Computed values

crystal  space group  system  functional  remark  result
excess Sn atom in non-crystalline ZrO₂  -  net charge +1, Fermi energy at midgap, cell average over ground-state sites  DD-PBE0 on r²SCAN geometries  not checked against measurements; a learned potential made the glass; charge or spin leaves the guest in some cells  dissolution energy with respect to a free Sn atom -1.58 eV
wurtzite Al₀.₆₇Sc₀.₃₃N(0001) capacitor with short-circuited Mo(110) electrodes  -  8 cation planes thick, ordered alloy with zigzag chains of the rarer cation, bcc Mo strained to fit the film, single domain, with Ga in place of all the outermost cations at its top interface, polarized away from the top interface, planes counted from the interface that the polarization points away from  r²SCAN+rVV10  not checked against measurements; an interface reacted  cation–anion polar displacement along the film normal in cation plane 7 0.53 Å; cation–anion polar displacement along the film normal in cation plane 8 0.56 Å
amorphous GaZnO_x (Ga/Zn = 1/2)  -  O atom (bonded to 2 Ga and 2 Zn at 1.83 to 2.43 Å), defect-free quenched configuration #6  r2SCAN  such values missed their lab check; a learned potential made the glass  electric quadrupole coupling constant C_Q of the O-17 nucleus 5.08 MHz; quadrupolar asymmetry 0.31
substitutional F on the N site near the interface of Si₃N₄ on the polar faces of GaN  -  6.1 Å from the Si₃N₄/Ga-face GaN(0001) interface (interface 1), on the GaN side  HSE06  one site in one model; this method missed its lab check  thermodynamic charge transition level ε(+2/0) referenced to the GaN valence band maximum 2.60 eV
diamond-cubic Ge  Fd-3m  B on Ge's site next to interstitial F, at the measured lattice, charge 0, Cs symmetry, local vibrational mode: the highest of 4, mainly a stretch of F-B  r2SCAN  -  harmonic frequency ω 680 cm⁻¹; harmonic mode frequency ω (64-site supercell, Brillouin zone sampled at one point) 694 cm⁻¹; ω_harm (defect B: ¹¹B → ¹⁰B) 703 cm⁻¹
TiN/o-Hf₀.₅Zr₀.₅O₂/TiN stack in short circuit ((001)-oriented Pca2_1 film, N-terminated (111) electrodes)  -  8 cation planes thick, ordered alloy, rock-salt TiN strained to fit the film, abrupt single-domain model, polarization counted from cubic fluorite, with 1 O removed for each outermost cation at its top interface, polarized away from the top interface  RPBE on r²SCAN+rVV10 geometries  not checked against measurements  through-thickness electric field in the film (positive along P, negative against it) 11.6 MV/cm
the aqueous oxidation of the Si-H bond of Si(GeH3)(SiH3)2-H (a cluster model of SiGe) by H2O2  -  3 further explicit waters, etchant at 1 mol/L, multistep oxidation  r²SCAN-D4/SMD//B3LYP-D4  this method missed its lab check; the change with temperature is unreliable  lg(k/s⁻¹) per bond from Eyring theory at 80 °C and c(etchant) = 1 mol/L -3.5
Si₃Ge:V (P-4m2, [V] = 7.5×10²⁰ cm⁻³, 6.25% of Ge sites)  -  ordered alloy, periodically repeated neutral dopants, lattice constants fixed at the undoped r2SCAN values, no SOC  HSE06 on r²SCAN geometries  not checked against measurements  first moment of the lowest minority-spin V d conduction-band level above the VBM 1.28 eV; minimum energy of the lowest spin-minority V d level in the CB, measured from the valence band maximum 1.19 eV; E_top(lowest minority-spin V d, CB) − E_VBM 1.32 eV; occupancy of the lowest-energy minority-spin V d-like state in the CB 0.0 %; percentage of the lowest minority-spin V d level in the conduction band residing on V 39 %
wurtzite BeO  -  interstitial Ag diffusion, path: the lowest for long-range travel within one plane, charge 0  r2SCAN  a rival form or path lies close; the supercell may bias an open shell's anisotropy; not checked against measurements  activation energy for migration under hydrostatic strain, volume change -1.5% 1.675 eV; activation energy for migration under hydrostatic strain, volume change +1.5% 1.520 eV; Em at -2% biaxial (001) in-plane strain 1.803 eV; Em at +2% biaxial (001) in-plane strain 1.205 eV; lowest migration barrier over all orientations with uniaxial stress along [100] giving -1% strain 1.585 eV; lowest migration barrier over all orientations with uniaxial stress along [100] giving +1% strain 1.471 eV
Si2Cl6 adsorbed on bare GaN(10-10)  -  coverage 1.01 per nm², intact  r²SCAN+rVV10  partly dissociated, with a bond stretched by over 18%; at best metastable, as a reacted form is lower in r2SCAN+rVV10  deformation energy of the substrate 1.07 eV; adsorbate contribution to the deformation energy 3.98 eV; interaction energy between the distorted adsorbate and distorted surface -7.48 eV; ΔEc,nl on adsorption (nonlocal dispersion term) -0.79 eV
near-interface H interstitial at Al₂O₃ on In₀.₅Ga₀.₅As(110)  -  0.3 Å into the amorphous Al2O3 from interface 2, the lower (110) face of In0.5Ga0.5As against Al2O3, bonded to 1 As at charge +1, bonded to 1 Al + 1 Ga at charge -1  TASK  one site in one model; shallow levels aren't counted; includes a wider rearrangement of the stack  equilibrium charge state with EF = E_VBM of In₀.₅Ga₀.₅As 1 e; q (EF at In₀.₅Ga₀.₅As CBM) -1 e
reaction MoOCl4(g) + Si2Cl6(g) + 6 H2(g) → MoSi2(s) + 10 HCl(g) + H2O(g)  -  -  ωB97M-V with measured sublimation enthalpies and rev-vdW-DF2's formation energy of the solid  this method missed its lab check  ΔH_rxn(298 K) 1.69 eV
non-crystalline In–Ga–Zn oxide with [In]:[Ga]:[Zn] = 1:2:1  -  In atom (bonded to 5 O; to 6 O without the defect; 2.35 Å from the defect) at an O vacancy (charge +2; the missing O was bonded to 2 In, 1 Ga and 1 Zn; nearest metals In at 2.3 Å, In at 2.5 Å, Ga at 2.5 Å, Zn at 2.5 Å and In at 3.3 Å)  r2SCAN  such values missed their lab check, which had only other elements; a learned potential made the glass  nuclear quadrupole interaction constant C_Q(¹¹⁵In) 306 MHz; quadrupolar asymmetry 0.35
the reaction SiH2I2* → SiHI2* + H* on Ru/Si-terminated CsCl-type RuSi(110) precovered with 5.1 I per nm²  -  0.97 nm² cell  harmonic transition-state theory on optB88-vdW//rev-vdW-DF2  the same calculation in rev-vdW-DF2 missed its lab check on clean surfaces' barriers  log₁₀ of the forward rate constant kf (s⁻¹) at 200 °C 5.5; log₁₀ of the forward rate constant kf (s⁻¹) at 300 °C 6.8; log₁₀ of the forward rate constant kf (s⁻¹) at 400 °C 7.7; common logarithm of the reaction probability per surface collision from the gas phase at 300 °C, layer blocking not included -5.7
amorphous InZnO_x (In/Zn = 1/1)  -  O atom (bonded to 4 In; 3.35 Å from the defect) at interstitial H (charge -1; as H on metal; nearest metals Zn at 1.6 Å, Zn at 1.7 Å, In at 3.3 Å, Zn at 3.5 Å and In at 3.6 Å)  r2SCAN  not checked against measurements; a learned potential made the glass; usually not the lowest form at this charge; without the cell's charged background, about 0.2 eV higher per unit of positive charge; with the core hole its sign may differ  initial-state O 1s core-level shift (CLS) from the mean O binding energy in the defect-free film -0.46 eV; O 1s binding energy shift in the initial-state approximation, relative to the same atom without the defect -0.02 eV
bare (101) surface of anatase TiO₂  -  surface Ti atom (bonded to 5 O, and to As of the adsorbate; 0.8 Å below the adsorbate-free surface's top heavy atom) beside intact adsorbed AsH3, surface coverage 0.86 nm⁻²  r²SCAN on r²SCAN+rVV10 geometries  -  ground-state q_Bader(Ti) 2.26 e; Bader atomic charge q(Ti) in the core-hole final state, hole charge counted 2.04 e
the reaction NH3* + I* → NH2* + HI* on Sc/Si-terminated ScSi(010) (axes c < a < b)  -  -  optB88-vdW//rev-vdW-DF2  the same calculation in rev-vdW-DF2 missed its lab check; a lower path, on which other bonds change too, may exist  activation energy Ea (reference: reactants adsorbed separately) 2.24 eV
P-doped silica glass (PSG, atomic P/Si = 1/8, Si₃₂P₄O₇₄ supercell)  -  reaction Si-O + H2S → Si-SH + H-O of one molecule with one Si-O bond, precursor state, intact molecule beside a representative 1.62 Å bond in a 141° Si–O–Si bridge, target Si bound to 4 O, departing O to 2 Si  r²SCAN+rVV10  the glass is a bond-switching model  distance of the departing oxygen atom from the attacked silicon atom 1.62 Å; distance of the molecule's sulfur atom from the attacked silicon atom 3.54 Å; separation of the migrating hydrogen from the molecule-derived sulfur 1.33 Å; distance d(O–H) between the leaving and transferred atoms 2.35 Å
β-Si₃N₄(0001) with 6.0 NH₂/nm² and 6.0 NH/nm²  -  band of the antisymmetric Si-N stretch of N bonded to Hf and two Si (one mode per cell) at the reacting site before the step N-HfCl2(NH2)* + NH3 → N-HfCl(NH2)2* + HCl (earlier: HfCl4 binds at N-H and loses Cl as HCl, then NH3 replaces the grafted group's Cl with NH2, releasing HCl), cell area 1.5 nm²  r²SCAN+rVV10  not checked against measurements  per-cell infrared absorption intensity for light polarized normal to the surface 46 km/mol
reaction Ru(acac)2(CO)2* → Ru(acac)2(CO)* + CO* on Ru(10-15) precovered with 1.2 acac per nm²  -  1.69 nm² cell, acac: acetylacetonate  harmonic transition-state theory on rev-vdW-DF2  this method missed its lab check on clean surfaces' barriers; any barrier to entering the layer is left out; may be too fast, as any rise to the separated fragments isn't counted  common logarithm of the reaction probability per surface collision from the gas phase at 300 °C, layer blocking not included 0.0
α-quartz SiO₂  -  Hᵢ-V_Si complex, μ_tot(q = +1) = 2 μB, μ_tot(q = 0) = 1 μB  HSE06  one vibration describes it poorly; such barriers missed their lab check, and real ones can be far lower  classical e⁻ capture barrier (CCD curve crossing, q_initial = +1) 0.83 eV
TiSi₂  Cmcm  interstitial Co diffusion, cell edges ordered a < c < b  r2SCAN  not checked against measurements  Em along [100] 3.84 eV; upper bound on the migration barrier within the (010) plane 3.94 eV; Em (3D), upper bound 3.96 eV; highest saddle-point energy along the Co diffusion path relative to bulk Co 3.56 eV
amorphous In-Ga-Zn oxide (In:Ga:Zn = 3:2:1)  -  O atom (bonded to 2 Ga and 1 Zn; 2.86 Å from the defect) at interstitial H (charge -1; as H on metal; nearest metals Zn at 1.7 Å, Zn at 1.8 Å, Ga at 3.1 Å, Zn at 3.1 Å and Ga at 3.2 Å)  HSE06 on r²SCAN geometries  such values missed their lab check; a learned potential made the glass; usually not the lowest form at this charge  electric quadrupole coupling constant C_Q of the O-17 nucleus 5.36 MHz
ligand-exchange pathway from PtF₆ + In(CH₃)₃ to Pt(CH₃)F₅ + In(CH₃)₂F in the gas phase  -  -  ωB97X-D3(BJ)  a species has a lower, rearranged form; a species is a high-lying triplet, not what would really form  length of the newly formed Pt–C bond in the first product 2.07 Å; Pt–C Mayer bond order in the first product (new bond) 0.87; q_Hirshfeld(Pt) in product 1 0.90 e